1. CdAlSbTe (No. 160), silver substituting for cadmium, sublattice concentration 1/7: r2SCAN a 4.447 angstrom, c 22.24 angstrom, average distance from the dopant site to its 4 nearest neighbors 2.753 angstrom, volumetric strain based on volume per atom -0.775 %
2. CaYPS (No. 160): DD-r2SCANH calculated Eg 1.54 eV
3. LaNiCu2(11-20) (No. 160), 6.2 Å thin film: HSE06 (remark: doubtful: it includes the strain energy of another functional's geometry) E_surf 1.17 J/m2
4. Zr3IrNi2Zn3 (No. 189), manganese substituting for nickel, sublattice concentration 1/6: r2SCAN substitution energy E_sub 1.71 eV
5. ZrTeS4 (C2/m): HSE06+D3 calculated Eg 1.50 eV
6. USiS(100) (No. 129), 3.7 Å thin film: LDA calculated Eg 0.00 eV
7. LaRh2B2N (I4/mmm), neutral B-on-Rh antisite, 30-atom cell: SG4 D(E) averaged from about 0.4 eV below to about 0.4 eV above EF 0.253 states/eV per atom
8. MnFe2Ni (P-6m2), (11-20) surface, 6.1 Å film: PBEsol+DMFT calculated Eg 0.00 eV
9. HfRhGe (No. 189): MS-B86bl calculated Eg 0.00 eV
10. As5Te7I (No. 1), silicon substituting for arsenic (site 1 of 5), sublattice concentration 1/10: LDA (remark: doubtful: it includes the strain energy of another functional's geometry) substitution energy E_sub 0.32 eV
11. CsKPb2Bi2 (No. 8), tin substituting for bismuth, sublattice concentration 1/12: PBEsol (remark: doubtful: this method may have relaxed the cell to another structure than the given one) substitution energy E_sub 0.26 eV
12. AgInSn (No. 216), gallium substituting for indium, sublattice concentration 1/8: MS-PBEl substitution energy E_sub 0.18 eV
13. MgZrZn2, (110) film, about 9 Å thick: r2SCAN calculated Eg 0.00 eV
14. Ga2B3P5 (Cm): r2SCAN crystal density 3.693 g/cc, average nearest-neighbor distance 2.048 angstrom, a 11.37 angstrom, length of lattice vector b 3.433 angstrom, c 8.553 angstrom, cell angle beta (conventional cell) 118.3 degrees
15. KLi2Sb (No. 59): PET-OMat-S (machine-learned potential) wavenumber of the lowest-lying optical phonon at the Brillouin zone centre (negative if imaginary) 66.73 cm⁻¹
16. NbCo3Ni3Al (No. 38), gallium substituting for aluminum, sublattice concentration 1/4: r2SCAN+rVV10 D(E) averaged from about 0.4 eV below to about 0.4 eV above EF 0.707 states/eV per atom, spin polarization near EF -43.88 %, total magnetic moment per cell 15.21 Bohr magnetons, largest on-site spin moment 1.446 Bohr magnetons